Computed values

With DFT (r2SCAN), we obtain for FeCoB2 (Pmn21) a nearest neighbours (B–B) of 1.80 Å, a nearest neighbours (Co–B) of 2.08 Å and a nearest neighbours (Fe–B) of 2.14 Å.

With r²SCAN+U, we obtain for Eu2Fe(BO3)2 (C2/m) a mean electron effective mass of 1.20 electron masses.

With r²SCAN+rVV10, we obtain for C11H9CeN2O7 (P-1) a formation energy of -0.78 eV per atom.

With DFT (r2SCAN), we obtain for La8S (P-62m, #189) a plasma frequency of 1.50 eV, a rms Fermi velocity of 1.62 ×10⁵ m/s, a resistivity times mean free path of 39.9 ×10⁻¹⁶ Ω m², a lowest plasma frequency of 1.21 eV, a highest plasma frequency of 1.95 eV and a resistivity times mean free path along best axis of 25.3 ×10⁻¹⁶ Ω m².

Calculations on B6H10 (Cmc21) with r²SCAN+rVV10 yield an elastic constant (C11) of 13.7 GPa, an elastic constant (C12) of 4.5 GPa, an elastic constant (C13) of 4.5 GPa, an elastic constant (C22) of 14.3 GPa, an elastic constant (C23) of 6.2 GPa and an elastic constant (C33) of 14.0 GPa.

With DFT (r2SCAN), we obtain for La2O7Tc2 (Fd-3m, #227) a mean electron effective mass of 2.30 electron masses.

Calculations on AtBr2Tl (R-3m, #166) with hybrid DFT (HSE06) yield a computed least direct gap of 2.54 eV, a computed band gap with spin-orbit coupling of 1.65 eV and a computed least direct gap with spin-orbit coupling of 2.49 eV.

With DFT (r2SCAN), we obtain for LiRaLaTeO6 (F-43m) a mean Bader charge (Li) of 0.91 e, a mean Bader charge (Ra) of 1.62 e, a mean Bader charge (La) of 2.23 e, a mean Bader charge (Te) of 3.38 e and a mean Bader charge (O) of -1.36 e.

Calculations on AgCl6CsIr (P312, #149) with r²SCAN+rVV10 yield a magnetisation of 0.041 T and a spin polarisation at Fermi level of -100 %.

Calculations on Tl4SeS2 (Cmcm) with r²SCAN+rVV10 yield a mean Bader charge (Tl) of 0.62 e, a mean Bader charge (Se) of -0.69 e and a mean Bader charge (S) of -0.89 e.

With r²SCAN+U, we obtain for Cs2O12Pu3Sr (P-1, #2) a quadrupole coupling size (Sr) of 25.3 MHz and a highest NQR line (Sr) of 3.98 MHz.

With r²SCAN+rVV10, we obtain for CH6Br3CaP (P1, #1) a mean Bader charge (Ca) of 1.54 e, a mean Bader charge (C) of -0.79 e, a mean Bader charge (P) of 2.69 e, a mean Bader charge (H) of -0.19 e and a mean Bader charge (Br) of -0.78 e.

With DFT (r2SCAN), we obtain for AlC2HfTa2 (P63/mmc, #194) a bulk modulus of 216 GPa.

With DFT (r2SCAN), we obtain for Co4Ga3Al (P4/mmm) a computed band gap of 0.00 eV.

With DFT (r2SCAN), we obtain for AcPtSn2 (Cmcm, #63) a permittivity at 633 nm (ε1) of 2.1 and a permittivity at 633 nm (ε2) of 17.

Calculations on Y10Ge3Sb3 (P-62m) with DFT (r2SCAN) yield a quadrupole coupling size (Sb) of 120 MHz and a highest NQR line (Sb) of 35.5 MHz.